## Au$_{3}$NbTe$_{4}$ in P$\bar{4}$3m, cubic, (110) in-plane biaxial strain of -3%, no out-of-plane cell relaxation
LDA results
calculated energy band gap: 0.9 eV

## WAg in P4/nmm, tetragonal
MS1 results
calculated energy band gap: 0.0 eV